Within TASK, the (110) surface of half-Heusler HfPtPb in F-43m (6.8 Å film) is found to have a work function Φ of 3.97 eV.